HISS predicts that monoclinic OTa6 in C2/m, no. 12 has a calculated band gap of 0.00 eV.

TASK gives rhombohedral Mo2Ta2W3 in R-3m, no. 166 a calculated band gap of 0.00 eV.